Nb4Ru7Ge6 (space group Im-3m) | r²SCAN | formation energy: -0.3 eV per atom